First-principles data

Within SG4, Hf2Ti4AuSb [Pm, monoclinic] is found to have a V/N of 17.8 Å3/atom.

MgAl2SnO6 [P-3m1, trigonal] (at 4.5 GPa) was studied in SCAN+rVV10, where its onset energy of strong light absorption (abs. coeff. 10/μm) equals 5.505 eV, its R(589 nm) equals 9.122 %, its refractive index at a wavelength of 589 nm equals 1.856, its optical extinction coefficient at a wavelength of 589 nm equals 0.111, its refractive index at a wavelength of 193 nm equals 1.996 and its optical extinction coefficient at a wavelength of 193 nm equals 0.316.